formula, system, method, remark, stable charge state at the VBM of amorphous InGaZnO4 [e]
V_O with 2 N substituted for 2 adjacent O near the amorphous SiO2/amorphous InGaZnO4 interface (model 2), at a depth of 2.3 Å in amorphous InGaZnO4 from interface 1, TASK, one site in one model; shallow levels aren't counted; involves a charge at which two N have bonded as N2 or its anion; the defect moves or rebonds away from this site; includes a wider rearrangement of the stack; its depth differs with its charge, 6
O-deficient site (V_O) with added N close to the a-Al2O3/a-InGaZnO4 interface, at a depth of 0.7 Å in amorphous InGaZnO4 from interface 2, TASK, one site in one model; shallow levels aren't counted; the passivant doesn't stay bonded at the defect; includes a wider rearrangement of the stack; a more oxidized form may be more stable; its depth differs with its charge, 5